Computed values

Crystal	Space group	Case	Functional	Remark	Result
Ag-Ir-Cu compound AgIr2Cu	#123	keeping the RuIr2Cu lattice	rev-vdW-DF2	-	density of states within about 0.2 eV of the Fermi energy 1.543 states/eV per atom; average v_F 3.045 10⁵ m/s
Hf4AlPb	I422	-	r2SCAN+SOC	-	density of states within about 0.2 eV of the Fermi energy 0.557 states/eV per atom
lanthanum aluminum sulfide La3AlS	#221	-	HSE06 hybrid DFT	-	density of states within about 0.2 eV of the Fermi energy 0.423 states/eV per atom; VRH shear modulus G 30.38 GPa; modulus of elasticity (Hill average) 77.28 GPa; elastic stiffness c11 142.7 GPa; elastic stiffness c12 13.32 GPa; elastic stiffness c44 17.32 GPa
Hf3SSe4Te	#156	uniaxial [11-20] strain of -1%	LDA+SOC	-	density of states within about 0.2 eV of the Fermi energy 0.188 states/eV per atom
Y-Sc-In compound YScIn	#129	-	r2SCAN meta-GGA	-	density of states within about 0.2 eV of the Fermi energy 1.077 states/eV per atom; direction-averaged Drude plasma frequency 2.316 eV; intraband plasma frequency ω_p (E ∥ ab) 2.559 eV; intraband plasma frequency ω_p (E ∥ c) 1.732 eV; directionally averaged resistivity–mean free path product 22.71 10⁻¹⁶ Ω m²; (ρλ)_ab 18.96 10⁻¹⁶ Ω m²
Ta-W-Cr compound TaWCr2	#225	-	HSE06 hybrid DFT	-	density of states within about 0.2 eV of the Fermi energy 0.535 states/eV per atom; average v_F 5.815 10⁵ m/s
scandium bismuth sulfide Sc3Bi2S	#71	-	HSE06 hybrid DFT	-	density of states within about 0.2 eV of the Fermi energy 0.320 states/eV per atom
W-Ru compound W3Ru	#223	-	WC	-	density of states within about 0.2 eV of the Fermi energy 1.063 states/eV per atom
BiGeV	#107	-	r2SCAN meta-GGA	-	density of states within about 0.2 eV of the Fermi energy 0.838 states/eV per atom; average v_F 3.745 10⁵ m/s
titanium hafnium antimonide TiHfSb	#107	keeping the TiNbSb lattice	r2SCAN+SOC	-	density of states within about 0.2 eV of the Fermi energy 0.912 states/eV per atom; average v_F 2.471 10⁵ m/s
Sc-Co-Ir compound Sc2Co3Ir	#166	-	mBEEF	-	density of states within about 0.2 eV of the Fermi energy 1.016 states/eV per atom
Nb-Ta-Ir compound Nb5TaIr2	#115	-	WC	-	density of states within about 0.2 eV of the Fermi energy 0.644 states/eV per atom
palladium silver antimonide Pd2AgSb	#225	-	r2SCAN meta-GGA	-	density of states within about 0.2 eV of the Fermi energy 0.452 states/eV per atom; average v_F 6.961 10⁵ m/s; direction-averaged Drude plasma frequency 6.315 eV; directionally averaged resistivity–mean free path product 10.20 10⁻¹⁶ Ω m²
GeMoSi	#107	-	HISS	-	density of states within about 0.2 eV of the Fermi energy 0.046 states/eV per atom; VRH shear modulus G 194.8 GPa; modulus of elasticity (Hill average) 451.4 GPa; ν_H 0.159; longitudinal sound speed in the polycrystalline material 7.808 km/s; transverse wave speed c_T in a polycrystalline solid 4.973 km/s
Ta-Mo-Ga compound Ta2MoGa	#123	-	r2SCAN meta-GGA	-	density of states within about 0.2 eV of the Fermi energy 0.558 states/eV per atom; direction-averaged Drude plasma frequency 4.372 eV; intraband plasma frequency ω_p (E ∥ ab) 4.540 eV; intraband plasma frequency ω_p (E ∥ c) 4.016 eV; directionally averaged resistivity–mean free path product 12.33 10⁻¹⁶ Ω m²; (ρλ)_ab 11.80 10⁻¹⁶ Ω m²
scandium titanium indium carbide ScTi2InC	#123	-	r2SCAN meta-GGA	-	density of states within about 0.2 eV of the Fermi energy 0.627 states/eV per atom; direction-averaged Drude plasma frequency 3.230 eV; intraband plasma frequency ω_p (E ∥ ab) 3.147 eV; intraband plasma frequency ω_p (E ∥ c) 3.391 eV; directionally averaged resistivity–mean free path product 15.51 10⁻¹⁶ Ω m²; (ρλ)_ab 16.11 10⁻¹⁶ Ω m²
calcium ruthenium phosphide CaRu2P2	#139	-	HISS	-	density of states within about 0.2 eV of the Fermi energy 0.190 states/eV per atom
Rh-Zn-Al compound Rh2ZnAl	#123	-	WC	-	density of states within about 0.2 eV of the Fermi energy 0.279 states/eV per atom; average v_F 7.189 10⁵ m/s
Ba-Mg-Au compound Ba2MgAu	#123	-	r2SCAN+SOC	-	density of states within about 0.2 eV of the Fermi energy 0.931 states/eV per atom; average v_F 3.956 10⁵ m/s
Cu2InO2ScTe2	#99	at 10 GPa	MS0	-	density of states within about 0.2 eV of the Fermi energy 0.191 states/eV per atom
AsC2GaTa4	#187	keeping the Ta4SnC2As lattice	DFT (PBEsol)	-	density of states within about 0.2 eV of the Fermi energy 0.345 states/eV per atom
GeNiSrZn2	#63	-	DFT (PBEsol)	doubtful	density of states within about 0.2 eV of the Fermi energy 0.459 states/eV per atom
Y-Hf-Zn compound YHfZn2	#123	-	MS-B86bl	-	density of states within about 0.2 eV of the Fermi energy 0.700 states/eV per atom; average v_F 2.586 10⁵ m/s
CO2Zr6	#162	-	HSE06 hybrid DFT	-	density of states within about 0.2 eV of the Fermi energy 0.582 states/eV per atom
BaIrCl6	R-3m	-	DFT (PBEsol)	-	density of states within about 0.2 eV of the Fermi energy 0.758 states/eV per atom; spin polarization near the Fermi level -30.25 %; VRH shear modulus G 11.30 GPa; modulus of elasticity (Hill average) 29.72 GPa; elastic stiffness c11 29.38 GPa; elastic stiffness c12 17.33 GPa
tungsten aluminum carbide W2AlC	#194	biaxial ε_∥ = -1.5%, (10-10) plane	r2SCAN+D3(BJ)	-	density of states within about 0.2 eV of the Fermi energy 0.617 states/eV per atom; strain energy E_s 6.922 meV/atom; avg. in-plane stress (+ = tension) -5.601 GPa
Ba-Rh-Cu compound BaRhCu2	#166	-	r2SCAN+SOC	-	density of states within about 0.2 eV of the Fermi energy 0.485 states/eV per atom; average v_F 5.008 10⁵ m/s
Ta-Mo-Pd compound TaMoPd2	#65	-	AM05	-	density of states within about 0.2 eV of the Fermi energy 0.715 states/eV per atom; average v_F 4.095 10⁵ m/s
MgHf2Rh	P4mm	at 6 GPa	HSE06 hybrid DFT	-	density of states within about 0.2 eV of the Fermi energy 0.363 states/eV per atom; average v_F 4.790 10⁵ m/s
Sc2HfCdC	P4/mmm	-	HSE06 hybrid DFT	-	density of states within about 0.2 eV of the Fermi energy 0.234 states/eV per atom
Cu2ZnPbS4	I-42m	-	TASK	-	density of states within about 0.2 eV of the Fermi energy 0.266 states/eV per atom
Zr2Ir3Cd2	R-3m	+2.4% uniaxial strain along [1-100]	rMS-RPBEl	-	density of states within about 0.2 eV of the Fermi energy 0.511 states/eV per atom